Computed values

crystal; space group; method; result
Ag2PbP2O7; P-1; r²SCAN; "elastic stiffness C11 68.1 GPa; elastic stiffness C12 24.2 GPa; elastic stiffness C13 33.1 GPa; elastic stiffness C22 88.9 GPa; elastic stiffness C23 31.4 GPa; elastic stiffness C33 56.7 GPa"
DyTi2Ga4; I4/mmm; r²SCAN; "elastic stiffness C11 200 GPa; elastic stiffness C12 81.4 GPa; elastic stiffness C13 50.2 GPa; elastic stiffness C33 173 GPa; elastic stiffness C44 46.7 GPa; elastic stiffness C66 98.5 GPa"
telluronevskite (Bi3TeSe2); -; r2SCAN+rVV10; "elastic stiffness C11 78.2 GPa; elastic stiffness C12 24.9 GPa; elastic stiffness C13 22.8 GPa; elastic stiffness C33 35.9 GPa; elastic stiffness C44 19.7 GPa; elastic stiffness C14 10.9 GPa"
Y3Pd7; C2/m; r²SCAN; elastic stiffness C46 2.0 GPa